First-principles data

We ran optB88-vdW//rev-vdW-DF2 on the surface dissociation step N<sub>2</sub>H<sub>4</sub>(ad) → 2 NH<sub>2</sub>(ad) on ruthenium(0001) (remark: the same calculation in rev-vdW-DF2 missed its lab check) and found that its transition-state energy relative to the adsorbed reactant is 0.26 eV and its transition-state energy referenced to the vapour-phase reactant is -1.41 eV.